DFT results

crystal & space group & method & result \\
\hline
C$_{16}$H$_{14}$N$_2$O$_4$S & P$\bar{1}$ & HSE06 hybrid DFT & computed E$_g$^dir 3.16 eV; computed band gap with SOC 3.16 eV \\
RbNaTe & P4/nmm & r²SCAN+SOC & spin splitting of the valence band 0.00 meV; k-linear spin-splitting coefficient of the valence band 0.00 eV Å; spin-orbit-induced spin splitting in the conduction band 0.00 meV; spin-splitting strength α in the conduction band 0.00 eV Å \\
RbNi$_3$(CO$_3$)$_4$ & R32 & r²SCAN+U & heat of formation -1.46 eV atom⁻¹ \\
MgHfZr & P4/nmm & r2SCAN meta-GGA & L* 83; CIE a* -1; CIELAB b* 6; C*$_{ab}$ 6 \\
Pt$_3$Zn$_{10}$ & Cm & r2SCAN meta-GGA & computed band gap with SOC 0.00 eV \\
CsBa2PuO6 & P21/c & r²SCAN+U & nearest-neighbour bond length d(Pu–O) 1.99 Å; nearest-neighbour bond length d(Ba–O) 2.64 Å; nearest-neighbour bond length d(Cs–O) 2.81 Å \\
Tl$_2$SnTeSe & P2$_1$/m & r²SCAN+rVV10 & R at λ = 450 nm 48 %; R at λ = 550 nm 47 %; R at λ = 633 nm 46 %; R at λ = 650 nm 45 % \\
MgMo2O4 & Fd-3m & r²SCAN+U & spacing between the uppermost valence band and the next one of like spin 0.10 eV \\